Computed values

crystal, symmetry, system, theory, remark, result
tetragonal MoTa₃, I4/mmm, "neutral tantalum-site vacancy (V(Ta)) (site 3 of 3), 32 atoms per supercell", r2SCAN meta-GGA, doubtful: the result may have an error that comes from the set-up or the analysis, mean outward shift of the defect site's first shell of neighbours -0.029 Å
(100)-oriented monoclinic In₃Ni₇ surface, C2/m, 13.0 Å slab, OFR2, doubtful: it includes the strain energy of another functional's geometry, surface energy 1.51 J/m2
Sc2SbTe, R3m, -, PET-OMat-S (machine-learned potential), without LO-TO splitting, highest zone-center phonon frequency 219 cm-1
Ta4AuC2As, P-6m2, "(11-20) surface, 8.1 Å film", PET-OMat-S (machine-learned potential), -, surface energy 2.19 J/m2
cubic ReO3, Pm-3m, "H substituting for O, 1 in 24", r2SCAN meta-GGA, -, lattice constant a 3.745 Å; mean distance from the doped site to its 2 nearest neighbours 1.905 Å; change in volume per atom -0.147 %
NiCu5Al6, Cmmm, "(010) surface, 6.2 Å film", DFT (PBEsol), -, work function 4.69 eV
Zr3Ta3Al2C4, P3m1, "neutral Al-on-Zr antisite (site 3 of 3), 36-atom cell, from the pure elements", r2SCAN meta-GGA, -, formation energy 3.50 eV
(11-20)-oriented rhombohedral ordered Ga₀.₈Al₀.₂P surface, R3m, 3.8 Å slab, AM05, doubtful: it includes the strain energy of another functional's geometry, surface energy 0.67 J/m2
rhombohedral Pt₃Sr, R-3m, "neutral platinum-site vacancy (V(Pt)) (site 1 of 3), 36-site supercell, μ_Sr at the Sr-rich limit", DFT (PBEsol), -, formation energy 1.37 eV
(110)-oriented monoclinic Pb₆S₅ surface, C2/m, 17.6 Å slab, DFT-LDA, doubtful: it includes the strain energy of another functional's geometry, surface energy 0.43 J/m2
(001)-oriented cubic FeSeS surface, P2₁3, 13.8 Å slab, HSE12, -, calculated band gap 2.91 eV
trigonal ZnCd₂MgO₄, P3m1, "neutral cadmium-site vacancy (V(Cd)) (site 2 of 4), 48 atoms per supercell", r²SCAN+D3(BJ), "doubtful: the moment doesn't fit the electron count, so bands are partly filled on this k-mesh", calculated widest gap near the Fermi level 0.551 eV; calculated gap between filled and empty levels 0.000 eV